## Co7Cu (Fm-3m)
DFT-HSE06 results
remark: without LO-TO splitting
ω<sub>max</sub>(Γ): 278 cm^-1

## Ga<sub>2</sub>S<sub>2</sub>Se (I4<sub>1</sub>md)
optB88-vdW results
calculated lowest direct bandgap: 2.482 eV